{"formula": "pristine Co(0001)", "case": "reaction Ru(tmm)(CO)3 → C7H5O3Ru* + H* (by C-H scission; Ru(tmm)(CO)3 = tricarbonyl(trimethylenemethane)ruthenium) at a full inhibitor layer of acetylacetone (enol) (bound by Hacac → C5H7O2* + ½ H2; 2.7 per nm²), cell footprint 1.47 nm², gas pressure set to 10 Pa", "xc": "transition-state theory on optB88-vdW//r2SCAN+rVV10", "remark": "not checked against measurements; an unconfirmed saddle; the inhibitors move aside, over an unknown barrier; the top may be a constrained point on the way into the layer; with estimated vibrations", "log10 k_fwd (k_fwd in s⁻¹, adsorbed reactant) at 250 °C": -5.4, "log10 of the backward rate constant (s⁻¹) at 250 °C": 6.7}
{"formula": "amorphous TiO2 with 4.1 OH per nm², carrying the product of O-H* + MoO2Br2 → O-MoO2Br* + HBr", "case": "reaction MoO2Br* + H2 → MoHOBr(OH)*, 1.46 nm² cell, gas at 10 Pa", "xc": "transition-state theory on HSE06-D3(BJ)//r2SCAN+rVV10", "remark": "not checked against measurements; one patch of a glass that a learned potential made; the precursor's own reaction is doubtful; with estimated vibrations", "log10 k_fwd (k_fwd in s⁻¹, adsorbed reactant) at 250 °C": -6.1}
{"formula": "pristine Mo(110)", "case": "reaction [C4H9S]* + InCp → C5H5* + [C4H9S]In (InCp = (cyclopentadienyl)indium) at a full inhibitor layer of butanethiol (bound by BuSH → C4H9S* + ½ H2; 5.9 per nm²), less one molecule per cell,, cell footprint 1.54 nm², gas pressure set to 10 Pa", "xc": "transition-state theory on optB88-vdW//r2SCAN+rVV10", "remark": "not checked against measurements; from a constrained structure, not a true saddle; with estimated vibrations", "log10 k_fwd (k_fwd in s⁻¹, adsorbed reactant) at 250 °C": 6.6}
{"formula": "amorphous HfO2 with 6.7 OH/nm²", "case": "reaction O-H* + HfCl4 → O-HfCl3* + HCl at a full inhibitor layer of butyltrihydroxysilane (bound by Si(nBu)(OH)3 + OH* → SiC4H11O3* + H2O; 4.2 per nm²), cell footprint 1.19 nm², gas pressure set to 10 Pa", "xc": "transition-state theory on ωB97M-V//r2SCAN+rVV10", "remark": "not checked against measurements; an unconfirmed saddle; one patch of a glass that a learned potential made; other bonds change too; the reference layer relaxed to a lower form; with estimated vibrations", "log10 k_fwd (k_fwd in s⁻¹, adsorbed reactant) at 250 °C": 3.9}
{"formula": "pristine Ru(0001)", "case": "reaction [C4H9S]* + Ru(acac)3 → acac* + [C4H9S]Ru(acac)2 (Ru(acac)3 = tris(acetylacetonato)ruthenium) at a full inhibitor layer of butanethiol (bound by BuSH → C4H9S* + ½ H2; 5.7 per nm²), cell footprint 1.57 nm², gas pressure set to 10 Pa", "xc": "transition-state theory on rev-vdW-DF2//r2SCAN+rVV10", "remark": "not checked against measurements; a surface atom is drawn up, over an unknown barrier; an inhibitor lifts off the surface, over an unknown barrier; from a constrained structure, not a true saddle; includes a rearrangement of the surface; its electronic state is in doubt; the top may be a constrained point on the way into the layer; with estimated vibrations", "log10 k_fwd (k_fwd in s⁻¹, adsorbed reactant) at 250 °C": -61.7}
{"formula": "amorphous Ta2O5 with 4.7 OH per nm², carrying the product of Ru(PhEt)(Et-chd) → RuC8H12* + C8H10* (and then C8H10 leaves to the gas)", "case": "reaction Ru(Et-chd)* + H2 → RuH(Et-chd·H)*, 1.27 nm² cell, gas at 10 Pa", "xc": "transition-state theory on optB88-vdW//r2SCAN+rVV10", "remark": "not checked against measurements; a barrierless path may exist; a lower path may exist; includes a rearrangement of the surface; one patch of a glass that a learned potential made; the precursor's own reaction is doubtful; the slab has a lower form; with estimated vibrations", "log10 k_fwd (k_fwd in s⁻¹, adsorbed reactant) at 250 °C": 5.7}
{"formula": "Si(110) surface with each topmost Si atom capped by one hydrogen atom", "case": "reaction Si-H* + Hf(MeCp)2Me(OMe) → Si-Hf(MeCp)2Me* + MeOH (Hf(MeCp)2Me(OMe) = methoxo(methyl)bis(methylcyclopentadienyl)hafnium), cell footprint 1.25 nm², gas pressure set to 10 Pa", "xc": "transition-state theory on HSE06-D3(BJ)//r2SCAN+rVV10", "remark": "r2SCAN+rVV10 missed its lab check on sticking probabilities; a lower path may exist; the saddle may be that of another motion; with estimated vibrations", "log10 k_fwd (k_fwd in s⁻¹, adsorbed reactant) at 250 °C": -8.1}
{"formula": "amorphous SiO2 with 4.1 OH/nm²", "case": "reaction O-[C3H9Si]* + Si(NCO)4 → O-Si(NCO)3* + [C3H9Si]NCO at a full inhibitor layer of (dimethylamino)trimethylsilane (bound by SiMe3(NMe2) + H* → SiC3H9* + C2H7N; 2.8 per nm²), less one molecule per cell,, cell footprint 1.45 nm², gas pressure set to 10 Pa", "xc": "transition-state theory on HSE06-D3(BJ)//r2SCAN+rVV10", "remark": "not checked against measurements; one patch of a glass that a learned potential made; the slab has a lower form; with estimated vibrations", "log10 k_fwd (k_fwd in s⁻¹, adsorbed reactant) at 250 °C": -13.2}